Formula, Symmetry, Theory, Rigidity modulus [GPa], Young's modulus E [GPa]
CsSn3Se6, "P-31m, No. 162", r2SCAN+rVV10, 11, 28
ZnIn2SnN4, "I-4, No. 82", r2SCAN+rVV10, 60, 159
NaMo2O5, "C2/m, No. 12", DFT (r2SCAN), 70, 177
Ca5La5Ge6, Amm2, DFT (r2SCAN), 30, 74
AgSi2P3, "Cc, No. 9", DFT (r2SCAN), 48, 123
Mn2GaO6, "Pnnm, No. 58", DFT (r2SCAN), 93, 244
Mo2SiSe4S2, "Pc, No. 7", DFT (r2SCAN), 14, 35
PbGe6O14, "C2/m, No. 12", r2SCAN+rVV10, 127, 323
inverse perovskite La3InN, -, DFT (r2SCAN), 45, 112
ordered Hf0.5Ti0.5O2, "C2/c, No. 15", DFT (r2SCAN), 97, 256
L21 Pd2TiIn, -, DFT (r2SCAN), 29.7, 83.8
ZrAl2Ge, "I4/mmm, No. 139", DFT (r2SCAN), 51, 131